Calculated properties

r2SCAN on r2SCAN+rVV10 geometries gives a surface Pt atom (bonded to 9 Pt, and to In of the adsorbate; level with the adsorbate-free surface's top heavy atom; one of 3 alike) beside reacted InMe3 (split into CH3In (on Pt) and 2 × CH3 (on Pt)) on pristine Pt(111) (θ = 0.94 nm⁻²) (remark: other products may be lower) an atoms-in-molecules (AIM) charge on Pt in the ground state of -0.22 e, a Bader charge of Pt with the core hole (hole charge included) of -0.13 e and a difference between the highest and lowest initial-state Pt 4f7/2 shifts of like atoms of 0.07 eV.
PBEsol ΔSCF on r2SCAN+rVV10 geometries gives a Co atom (bonded to 3 C, and to 2 Si and 2 Ni of the surface) of intact adsorbed CoCp(CO)2 on clean (010)-oriented NiSi surface (Pnma convention, b shorter than a and c) (θ = 0.89 nm⁻²) (remark: not checked against measurements; the thin slab distorts; the surface is metastable, as it has a lower form; partly dissociated, with a bond stretched by over 18%; less sure for a transition metal in a compound) a core-level Co 2p3/2 binding-energy shift (relative to Co bonded to 7 C in gaseous CoCp(CO)2, after adding the adsorbate-free surface's work function) of -2.68 eV.
HSE06 on r2SCAN geometries gives Si3Ge (P-4m2) with Cd on 6.25% of the Ge sites (7.5×10²⁰ cm⁻³) (ordered alloy, periodic array of neutral dopants, at the undoped r2SCAN lattice, no spin-orbit coupling) (remark: not checked against measurements; unreliable, as the coarse k-mesh may polarize the carriers falsely; its carriers are neither clearly free nor bound) a conduction band edge spin splitting (minority minus majority) of 0.010 eV.
optB86b-vdW on r2SCAN geometries gives manganese diffusion via vacancies in orthorhombic ZrSi2 [Cmcm, #63] (Zr-site substitution with a V_Zr partner, c < a < b setting, rich conditions bounded by elemental references or zero vacancy formation energy, other phases neglected) (remark: the same calculation in r2SCAN missed its lab check; diffusion in real samples may be far faster) a diffusion activation energy at the equilibrium vacancy concentration under Zr-rich conditions of 7.12 eV and a diffusion activation energy at the equilibrium vacancy concentration under Si-rich conditions of 5.11 eV.
HSE06 ΔSCF on r2SCAN+rVV10 geometries predicts that a surface Hf atom (bonded to 6 O, and to Cl of the adsorbate; 1.6 Å below the adsorbate-free surface's top heavy atom) beside intact adsorbed HfCp2Cl2 on hydroxyl-covered monoclinic HfO2(-111) with OH densities of 2.3 nm⁻² (terminal) and 2.3 nm⁻² (bridging) (θ = 0.76 nm⁻²) (remark: its lab check passed, but had no case like this; less sure for a transition metal in a compound) has a XPS chemical shift of Hf 4f7/2 from the substrate component of 0.17 eV.
detailed balance with unit sticking on r2SCAN+rVV10//rev-vdW-DF2 gives the cyclic adsorbate CH(CH3)CH2CH2CH2CH2 on the Si termination of HfSi(210) (lattice constants a > c > b) (remark: the same calculation in rev-vdW-DF2 missed its lab check on binding energies) a log10(k_d/s⁻¹) for desorption at 200 °C of 9.8, a log10(k_d/s⁻¹) for desorption at 300 °C of 11.0 and a log10(k_d/s⁻¹) for desorption at 400 °C of 11.8.
HSE06 at r2SCAN's lattice predicts that a substitutional nitrogen impurity at the selenium site (NSe) in cubic ZnSe (T_d configuration in charge state -1) has an average distance between the defect N and its 4 neighbouring Zn atoms in a supercell of 64 lattice sites sampled at a single k-point of 1.968 Å.
r2SCAN+rVV10 gives Cl adsorbed on clean In0.5Ga0.5As(110), coverage 12.3 nm⁻² (in-plane supercell area: 1.46 nm2) (remark: a rebuilt layer, which a real surface needn't reach; the alloy is an ordered stand-in; this method missed its lab check on level shifts) a vacuum-referenced VBM of the slab's upper half of -6.70 eV and an E_CBM − E_vac for the slab's top half of -5.62 eV.
harmonic transition-state theory on rev-vdW-DF2 predicts that the reaction CH2CH* → CH2* + CH* on Al/Ru-terminated RuAl(110) (remark: this method missed its lab check on barriers) has a log10 of the forward rate coefficient in s⁻¹ at 200 °C of 3.0, a log10 of the forward rate coefficient in s⁻¹ at 300 °C of 4.8, a log10 of the forward rate coefficient in s⁻¹ at 400 °C of 6.1 and a log10 k_b (s⁻¹ per site, unit coverages) at 300 °C of 1.8.
HISS predicts that a pair made of a substitutional sulfur impurity at the oxygen site and hydrogen at an interstitial site (S_O–H_i) in α-quartz SiO2 (total magnetization (μB): 1 for q = 0, 0 for q = -1, metastable minimum for q = -1) (remark: one charge is never the lowest (negative U); such values missed their lab check) has a lattice relaxation energy in charge state 0, starting from the relaxed structure of charge state -1 of 2.65 eV and a lattice relaxation energy in charge state -1, starting from the relaxed structure of charge state 0 of 2.75 eV.
RPBE on r2SCAN geometries gives substitutional Mg on the Pd site in amorphous Pd80Si20 (site-averaged) (remark: not checked against measurements; a learned potential made the glass) a substitution energy with bulk Mg and bulk Pd as reference states of -0.78 eV.
r2SCAN+rVV10 predicts that Mo on Cu(100)-supported pseudomorphic bilayer Zn (one adatom) (remark: a lower site may have been missed; the adatom is metastable, as it's lower once it enters or rearranges the surface; the adatom is partly embedded, or the surface buckles under it; probably depends on the cell's size; functionals disagree on its spin; the added element's arrangement is assumed) has a d(ad–Zn), shortest, most stable site of 2.53 Å, a height above the topmost atom of the clean surface at the most stable adsorption site of 1.59 Å, a Bader charge at the preferred adsorption site of 0.29 e and an unsigned Hirshfeld spin moment of the adatom in its ground-state adsorption site of 3.41 Bohr magnetons.
harmonic transition-state theory on RPBE//rev-vdW-DF2 predicts that Ni(CH2CHCH2)(ads) → Ni(CH2CHCH)(ads) + H(ads) on Al-terminated Ni2Al3(10-11) has a log10 of the forward rate coefficient in s⁻¹ at 200 °C of 1.7, a log10 of the forward rate coefficient in s⁻¹ at 300 °C of 3.6, a log10 of the forward rate coefficient in s⁻¹ at 400 °C of 4.9 and a log10 k_b (s⁻¹ per site, unit coverages) at 300 °C of 4.2.
HSE06-D3(BJ) on r2SCAN+rVV10 geometries predicts that a bilayer of BiTeI (Te-Bi-I from the bottom) in AbC BcA stacking (sites lettered from the bottom, anions in capitals) (remark: not checked against measurements; sensitive to the layer spacing, which this method didn't relax) has an E_rel (reference: AbC AbC stacking) of 18.71 meV per unit cell.
r2SCAN+rVV10 on rev-vdW-DF2 geometries gives an ordered monolayer of the phosphonic acid C11H26NO3P (R-PO(OH)2 → RPO3H* + H*, R = 11-aminoundecyl, H* on a surface anion) on anatase-type TiO2 with a clean exposed (101) plane (packing density 3.45 molecules/nm², 2 per supercell) (remark: this kind of calculation missed its lab check; such changes were mostly too negative) a coating-induced vacuum level shift without band bending of -1.23 eV.
DD-RSH-CAM gives interstitial Ag in rhombohedral Sb2Te3 [R-3m] (remark: a lower state may be missing; this method missed its lab check) a highest stable charge state of 1 e and a lowest thermodynamically stable charge state of 0.00 e.
HISS predicts that an O vacancy with 2 N in place of 2 O beside it near the interface of amorphous Al2O3 on amorphous In3GaZn2O8 (0.4 Å into the amorphous In3GaZn2O8 from interface 1) (remark: one site in one model; involves a charge at which two N have bonded as N2 or its anion; includes a wider rearrangement of the stack; an unsure charge correction; the same calculation in HSE06 missed its lab check) has an ε(+6/+5) − E_VBM, a-In3GaZn2O8 of 1.67 eV.
optB88-vdW//rev-vdW-DF2 gives (CH3)2NNH2* decomposition into N(CH3)2* and NH2* on the Ru(0001) surface carrying 0.6 cymene per nm² (1.59 nm² cell, cymene: p-cymene) (remark: the same calculation in rev-vdW-DF2 missed its lab check on clean surfaces' barriers) an intrinsic activation energy of the surface step, from the adsorbed reactant of 0.29 eV.
r2SCAN on HSE06 geometries predicts that a substitutional cobalt impurity at the silicon site (CoSi) in sinoite (Si2N2O) (charge 0, spin 5/2, about C1 symmetry, nucleus: Si with 1 O at 1.62 Å and 3 N at 1.71 to 1.73 Å, 3.06 Å from the atom with the most spin) (remark: the isotropic part lacks core polarization) has a ²⁹Si isotropic hyperfine coupling constant of -1.61 MHz and a silicon-29 dipolar hyperfine coupling constant (A∥ − A_iso)/2 of -0.61 MHz.
DD-PBE0 on HSE06 geometries gives a pair made of a substitutional gallium impurity at the aluminum site and an aluminum-site vacancy (GaAl–VAl) in w-AlN (charge 0, spin 3/2, about Cs symmetry, nucleus: N with 3 Al at 1.86 Å, 3.37 Å from the atom with the most spin) an a_iso(¹⁴N) of 10.0 MHz, a ¹⁴N dipolar HFCC A_dip (A∥ = A_iso + 2A_dip) of 8.86 MHz, a ¹⁴N nuclear quadrupole coupling constant of 3.71 MHz and a Voronoi atomic spin population ρ of 0.569 electrons.
r2SCAN ΔSCF on HSE06 geometries predicts that an O atom (bonded to 1 H at 0.98 Å, 1 In at 2.06 Å and 1 Ga at 2.12 Å; bonded to the added H; 1.6 Å into the amorphous InGaZnO4 from the interface) at a Ga vacancy with added H (charge +2; spin moment 2 μB; 2.2 Å into the amorphous InGaZnO4 from the interface) in a stack of amorphous InGaZnO4 with an amorphous SiO2 overlayer (model #2) (remark: atoms' shifts narrowly missed their lab check; one small model of the interface; the mean of any spin-split line; includes a wider rearrangement of the stack; atoms move off their sites) has an O 1s BE shift vs. the same atom without the defect of 1.72 eV.
RPBE//rev-vdW-DF2 predicts that the reaction Rh(Me-amd)(CO)2* + O* → Rh(CH3NC(CH3)NCH2)(CO)2* + OH* on Rh(111) precovered with 10.2 O per nm² (1.57 nm² cell, Me-amd: N,N'-dimethylacetamidinate) (remark: the barrier may be too high, as the path starts above the reactants' lowest state) has a transition-state energy relative to the separately adsorbed reactants of 0.03 eV.
LAK on r2SCAN geometries predicts that a Ga atom (bonded to 4 O; 2.77 Å from the defect) at interstitial H (charge -1; as a hydroxyl; nearest metals In at 2.6 Å, Zn at 2.6 Å, In at 2.7 Å, Ga at 2.8 Å and Ga at 3.0 Å) in amorphous 3:2:1 indium-gallium-zinc oxide (remark: such values missed their lab check; a learned potential made the glass; it may ionize in a larger cell; metals trap two of the electrons, and in HSE06 such forms are almost never as stable as charge +1) has a C_Q (e²qQ/h) of ⁷¹Ga of -17.4 MHz.
r2SCAN+rVV10 predicts that BCl3 on GaN(10-10) with every surface Ga bonded to one F and every surface N bonded to one H (adsorbed as the whole molecule, 1.01 per square nanometre) (remark: at best metastable, as a reacted form is lower in r2SCAN+rVV10) has a net QTAIM charge of the adsorbate of 0.03 e and a vacuum level shift upon adsorption of -0.25 eV.
r²SCAN gives an In atom (bonded to 5 O; 3.76 Å from the defect) at interstitial H (charge -1; as H on metal; nearest metals In at 1.8 Å, In at 1.8 Å, In at 3.2 Å, In at 3.5 Å and In at 3.6 Å) in amorphous In-Zn-O with In:Zn = 2:1 (remark: not checked against measurements; a learned potential made the glass; usually not the lowest form at this charge; includes a lasting rearrangement of the glass; without the cell's charged background, about 0.2 eV higher per unit of positive charge; with the core hole its sign may differ) an initial-state In 1s core-level binding energy shift relative to the In average in the defect-free film of -0.36 eV and an In 1s binding energy shift in the initial-state approximation, relative to the same atom without the defect of -0.10 eV.
ωB97M-V//r2SCAN+rVV10 gives the reaction AlMe3 → AlMe2* + Me* (dissociative adsorption) on unpassivated GaAs(110) surface (1.35 nm² simulation cell) (remark: not checked against measurements) an adsorption energy before reaction (negative if bound) of -1.22 eV, a product energy referenced to the separated reactants of -1.41 eV and an E_rxn at the most stable site found (product vs. separated reactants) of -1.41 eV.
r2SCAN+rVV10 predicts that Zn_2 cluster on β-Si3N4(10-10) with 4.5 NH2 and 4.5 NH groups per nm² (unreacted on the surface) (remark: this method missed its lab check) has an E(heaped or upright) − E(flat-lying) of 0.16 eV.
r2SCAN+rVV10 gives bare W(100) following fluorine adsorption, 20.0 × 10¹⁴ cm⁻² F added (in-plane supercell area: 0.80 nm2) (remark: a rebuilt layer, which a real surface needn't reach; r2SCAN+rVV10's magnetism here may be an artefact) an average Bader charge before modification on lifted surface W bonded to 7 added F of -0.11 e and a Bader charge after modification (mean), lifted surface W bonded to 7 added F of 3.42 e.
r²SCAN predicts that an In atom (bonded to 6 O; 2.76 Å from the defect) at interstitial H (charge -1; as a hydroxyl; nearest metals In at 2.6 Å, In at 2.6 Å, In at 2.7 Å, In at 2.8 Å and In at 3.1 Å) in amorphous 10:1:1 indium-gallium-zinc oxide (remark: not checked against measurements; a learned potential made the glass; it may ionize in a larger cell; metals trap two of the electrons, and in HSE06 such forms are almost never as stable as charge +1; without the cell's charged background, about 0.2 eV higher per unit of positive charge; with the core hole its sign may differ) has an initial-state In 1s core-level binding energy shift relative to the In average in the defect-free film of -0.15 eV and an In 1s binding energy shift in the initial-state approximation, relative to the same atom without the defect of 0.28 eV.
rev-vdW-DF2 on r2SCAN+rVV10 geometries gives the reaction Zr-O + H2S → Zr-SH + H-O of one molecule with one Zr-O bond in amorphous-phase ZrO2 (average of 2 typical bonds) (remark: barely checked against measurements; a learned potential made the glass; probably about 0.2 eV too low, to judge by coupled cluster on molecules; the search is unsure in glasses with a metal; many such bonds gave no path; the molecule may have easier ways to react; at some sites the attacked bond doesn't fully break; at some sites a higher saddle may lie on the way) a TS energy (relative to the isolated molecule and bare glass) of 3.40 eV.
a mean-field microkinetic model on optB88-vdW//rev-vdW-DF2 (worse than guessing on published processes) gives thermal ALD of ScSi on Sc/Si-terminated ScSi(010) (axes c < a < b) from Sc(acac)3, then SiH3N(CH3)2 (doses: 10 Pa for 2 s then 100 Pa for 10 s, with 5 s purges, acac: acetylacetonate) (remark: this model missed its lab check; the model has no silicide that is richer in Si; the precursor already loosens a ligand as it lands; the model has no sink for the precursor's carbon, so any that stays limits growth; no growth of ScSi, with solid SiC favoured; that may be false, as this functional puts deposition too far uphill) a net growth per cycle (GPC) of Sc at 400 °C of 0.00 atoms/nm².
harmonic transition-state theory on r2SCAN+rVV10//rev-vdW-DF2 gives the surface reaction SiH4(ads) + I(ads) → SiH3(ads) + HI(ads) on Si-terminated hexagonal MoSi2(10-11) (remark: the same calculation in rev-vdW-DF2 missed its lab check on barriers; the surface itself rearranges; only an estimate, as no saddle converged) a log₁₀(k_1/s⁻¹), forward step, per site with θ = 1 for each adsorbed reactant, T = 200 °C of -3.9, a log₁₀(k_1/s⁻¹), forward step, per site with θ = 1 for each adsorbed reactant, T = 300 °C of -1.3, a log₁₀(k_1/s⁻¹), forward step, per site with θ = 1 for each adsorbed reactant, T = 400 °C of 0.6 and a log10 k_b (s⁻¹ per site, unit coverages) at 300 °C of 5.4.